{"formula": "GaInPAs", "sg": "P3m1, No. 156", "xc": "r2SCAN", "remark": "doubtful: it includes the strain energy of another functional's geometry", "formation energy [eV/atom]": -0.40}
{"formula": "TiSi(010) surface", "sg": "Cmmm, No. 65", "case": "slab thickness = 12.6 Å", "xc": "PET-OMAD-S (machine-learned potential)", "E_surf [J/m²]": 1.27}
{"formula": "W3Hf3C2N4", "sg": "P321, No. 150", "xc": "LDA", "DOS near EF (about ±0.4 eV) [states/eV per atom]": 0.319, "E_mix (ref. HfWN2 and HfWC2, both P-6m2) [meV atom⁻¹]": -81.58}
{"formula": "SnCuNiCo(010) surface", "sg": "P21/m, No. 11", "case": "slab thickness = 8.6 Å", "xc": "MACE-MPA-0 (machine-learned potential)", "E_surf [J/m²]": 1.15}